- Pt at the Σ17 (530)[001] symmetrical tilt grain boundary in body-centred cubic Mo, solute coverage of one atom per 0.87 nm²: DFT-r2SCAN (remark: not checked against measurements) ΔE_seg,FS from substitutional bulk Mo, minimum-energy site on either fracture surface, negative if bound -1.77 eV
- Au at the coincidence interface of Mo(001) with TiN(001), one solute atom per 0.79 nm², matched at 8:9 surface cells, rotated by 45°, TiN strained by -0.7% and -0.7%: DFT-r2SCAN (remark: not checked against measurements; an idealized interface, with no sites tried inside the TiN) E_seg^FS, solute from a bulk substitutional site in Mo to the TiN fracture surface (negative = binding) -0.48 eV
- Fe at the coincidence interface of Mo(110) with β-Si3N4(0001), one solute atom per 1.05 nm², matched at 15:2 surface cells, rotated by 19.5°, Si3N4 strained by 3.6% and 1.5%: DFT-r2SCAN (remark: not checked against measurements; an idealized interface, with no sites tried inside the Si3N4; the fracture surfaces are metastable; the parted face has a broken bond, near which the guest sits; includes a transfer of charge that parted faces wouldn't have) E_seg^FS, solute from a bulk substitutional site in Mo to the Si₃N₄ fracture surface (negative = binding) -1.80 eV
- Zn at the coincidence interface of Mo(110) with Ru(0001), one solute atom per 1.05 nm², matched at 15:16 surface cells, rotated by 24.7°, Ru strained by 3% and 0.9%: DFT-r2SCAN (remark: not checked against measurements; an idealized interface, with no sites tried inside the Ru) segregation energy E_seg^surf for the Ru free surface exposed by fracture, measured from a substitutional bulk Mo site (< 0 if bound) -0.85 eV